Simulation summary

tetragonal HfCu4Te4(001) surface [I-42m, No. 121], Cu termination above 2 Te by r2SCAN+rVV10 -> perpendicular relaxation of the outermost copper atoms away from the slab's central plane -0.24 angstrom
orthorhombic V2ZnO6(010) surface [Pbcn, No. 60], 2 O termination above 4 O by r²SCAN -> perpendicular relaxation of the outermost oxygen atoms away from the slab's central plane 0.76 angstrom
CsCl-type HgLa(110) surface, HgLa termination above HgLa by r²SCAN -> perpendicular relaxation of the outermost lanthanum atoms away from the slab's central plane 0.04 angstrom, perpendicular relaxation of the outermost mercury atoms away from the slab's central plane -0.19 angstrom
tetragonal In3ZnSr4(001) surface [P4/mmm, No. 123], a half-occupied layer of Zn termination above Sr by r²SCAN -> perpendicular relaxation of the outermost zinc atoms away from the slab's central plane -0.14 angstrom